| Formula | Space group | System | Theory | Remark | Result |
|---|---|---|---|---|---|
| Pb$_3$ZnIr$_4$Ca$_2$ | P$\bar{4}$m2, No. 115 | - | PET-OMAD-S (machine-learned potential) | - | E$_f$ -0.02 eV per atom |
| AlTi$_5$ | Cmmm, No. 65 | +1.6% equibiaxial strain in (001) | v2-sregTM | doubtful: the average over energy may be far from the value at the Fermi level itself, and can even change the other way | density of states N(E) averaged over approximately E$_F$ ± 0.2 eV 1.266 states/eV per atom |
| NbK$_3$O$_4$ | I$\bar{4}$2m, No. 121 | - | SevenNet-l3i5 (machine-learned potential) | - | mean atomic volume 22.4 Å³ per atom |
| ordered Zr$_{0.5}$Ti$_{0.5}$Te$_2$ | P2/m, No. 10 | +2.4% biaxial strain parallel to (100), zero out-of-plane strain | rev-vdW-DF2 | doubtful: the average over energy may be far from the value at the Fermi level itself, and can even change the other way | density of states N(E) averaged over approximately E$_F$ ± 0.2 eV 0.384 states/eV per atom |
| Mo$_9$Ta$_2$ | C2/m, No. 12 | - | r2SCAN | - | calculated bandgap 0.00 eV |
| Mo$_4$Ta$_2$C$_3$ | C2/m, No. 12 | -1.6% equibiaxial strain in (001) | r2SCAN | - | lattice constant a 10.70 Å; lattice parameter b 3.021 Å; lattice parameter c 7.224 Å; density 11.36 g cm⁻³; average distance from each atom to its closest neighbor 2.119 Å; minimum distance from C to its nearest neighbors 2.103 Å |
| TiHfSr$_3$O$_7$ | I4mm, No. 107 | +1.5% equibiaxial strain in (110) | vdW-DF-cx | - | calculated bandgap 1.81 eV |
| V$_2$HfC$_2$ | R$\bar{3}$m, No. 166 | - | PBEsol | - | mean atomic volume 11.4 Å³ per atom |